DFT results

## CdRbSbBr₅Cl (P1)
DD-r2SCANH results
computed band gap: 4.84 eV

## BaLa3 (P4/mmm), (110) surface, 7.9 Å film
HSE results
computed band gap: 0.00 eV

## AlSiTe (R3̄m), freestanding sheet, 2-layer stack
HSE results
computed band gap: 1.82 eV

## CdZn₂MgSSeTe₂ (P1)
HSE results
computed band gap: 2.29 eV

## ScCu4P2 (R-3m), (11-20) surface, 9.8 Å film
HSEsol results
computed band gap: 0.00 eV

## CaSnO3 (Pnma), (100) surface, 5.7 Å film
HISS+SOC results
computed band gap: 4.39 eV
measured: bulk CaSnO3 (orthorhombic perovskite, Pnma): band gap 4.4 eV

## AgCsBr₂, thin film exposing the (100) face, film thickness ~10 Å
GGA-PBEsol results
computed band gap: 2.12 eV

## AgSrSBr (P4/nmm)
TPSSh results
computed band gap: 1.73 eV